| crystal | symmetry | case | theory | result |
|---|---|---|---|---|
| CrSbS4 | C2/m | - | HSE06 | calculated minimum direct energy gap 1.31 eV; bandgap calculated with spin–orbit coupling (SOC) 0.89 eV |
| BaAgInTe3 | P2_1/m | - | r2SCAN with spin–orbit coupling | magnitude of the valence-band spin splitting 0.00 meV; spin-splitting parameter α of the valence band 0.00 eV Å; spin splitting of the conduction band 0.00 meV; SOC-induced spin-splitting parameter α (conduction band) 0.00 eV Å |
| Sr2IrPd3Ge4 | P-4m2 | - | r²SCAN | number of 4p electrons per germanium atom in filled states 3.0; occupied Ge 4p band center relative to the Fermi level -3.32 eV |
| CsFe(SeO4)2 | P-3m1 | - | r2SCAN+U | number of 2p electrons per oxygen atom in filled states 5.0; occupied O 2p band centre relative to the VBM -2.18 eV |
| α-Zr | P6_3/mmc | - | r²SCAN | ε2 at 0.5 eV excluding the intraband (Drude) term 35; ε2 at 0.75 eV excluding the intraband (Drude) term 62; ε2 at 1 eV excluding the intraband (Drude) term 40; ε2 at 1.25 eV excluding the intraband (Drude) term 41; ε2 at 1.5 eV excluding the intraband (Drude) term 39; ε2 at 2 eV excluding the intraband (Drude) term 29 |
| VFeIrAl | F-43m | - | r²SCAN | reflectance (λ = 450 nm) 57 %; reflectance (λ = 550 nm) 53 %; reflectance (λ = 633 nm) 56 %; reflectance (λ = 650 nm) 56 % |
| YGeS3 | P21/c | - | r²SCAN | number of 4d electrons per yttrium atom in filled states 1.6; number of 4s electrons per germanium atom in filled states 1.2; occupied Ge 4s band centre relative to the VBM -9.77 eV; number of 4p electrons per germanium atom in filled states 2.3; number of 3p electrons per sulfur atom in filled states 4.6; occupied S 3p band centre relative to the VBM -2.47 eV |
| CsI4 | P21/c | - | r2SCAN+rVV10 | E_hull 0.0 meV atom⁻¹; cohesive energy Ec 2.09 eV per atom; D_calc 4.66 g/cm3; formation energy E_f calculated with spin–orbit coupling (SOC) -0.762 eV per atom |
| Sr2TiRuO6 | P4/mmm | - | HSE06 | calculated energy gap 0.00 eV |
| Pb4AlSb3O13 | R3m | - | r²SCAN | conduction-band density-of-states effective mass 0.29 mₑ; CB effective density of states at 300 K 3.8e+18 cm⁻³; energy distance from the lowest conduction band to the next 1.35 eV; mh 2.7 mₑ; m*_DOS,h 10 mₑ; hole effective density of states (Nv) at 300 K 8e+20 cm⁻³ |
| La2FeRu3 | R-3m | 99Ru Mössbauer parameters | r²SCAN | δIS (Ru, rel. to Ru metal) 0.04 mm/s; eQV_zz(Ru) -0.66 mm/s; principal EFG component Vzz at the Ru site -8.48 ×10²¹ V/m²; EFG asymmetry parameter η at the Ru site 0.22 |
| NaLaSn2Se4 | P2/m | - | r2SCAN+rVV10 | shortest La–Se bond length 2.97 Å; shortest Na–Se bond length 2.99 Å; shortest Sn–Se bond length 3.01 Å |